Calculated properties

MoO(PhMe) adsorbed on Mo(110)
functional: rev-vdW-DF2
q_ads (Bader): -1.95 e
Δφ on adsorption at 1.12 nm² per adsorbate: -0.97 eV
highest harmonic vibrational frequency of the adsorbate: 3064 cm⁻¹

SnS monolayer (SnS structure type), +2% uniaxial armchair strain, no in-plane Poisson relaxation, optimization started from the polar phase
functional: LDA
remark: not checked against measurements
normal component of the 2D stress tensor along armchair (tension-positive convention): 0.49 N/m
2D membrane stress in the zigzag (ZZ) direction (+ tensile, − compressive): 0.34 N/m

surface dissociation step CH₃N(CH₂)CH₂* + * → CH₃N(CH)CH₂* + H* on Al/Ir-terminated IrAl(110)
functional: harmonic transition-state theory on r²SCAN+rVV10//rev-vdW-DF2
remark: the same calculation in rev-vdW-DF2 missed its lab check on barriers
decadic logarithm of the forward rate coefficient in s⁻¹ at 200 °C: 4.0
decadic logarithm of the forward rate coefficient in s⁻¹ at 300 °C: 5.6
decadic logarithm of the forward rate coefficient in s⁻¹ at 400 °C: 6.7
log10 of the reverse rate coefficient in s⁻¹ per surface site at 300 °C, for unit coverages of the reacting species: 0.6

V_O defect in amorphous In-Ga-Zn oxide, In/Ga/Zn = 1/3/6, 154-atom cell, configuration 3
functional: HISS
remark: a learned potential made the glass; not checked against measurements
energy separation EC − ET for the +2/0 transition between the lowest-energy sites of the two charge states: 0.33 eV